| Compound | Case | Theory | Shortest bond length Pt-Pt [Å] | Longest bond length Pt-Pt [Å] | Bond length Pt-Cl (to the adsorbate) [Å] | Bond length Pt-Hf (to the adsorbate) [Å] |
|---|---|---|---|---|---|---|
| bare Pt(111) surface | surface Pt atom (bonded to 9 Pt, and to Cl and Hf of the adsorbate; 0.1 Å above the adsorbate-free surface's top heavy atom) beside intact adsorbed HfCl4, surface coverage 0.94 nm⁻² | r²SCAN+rVV10 | 2.75 | 2.93 | 2.55 | 2.95 |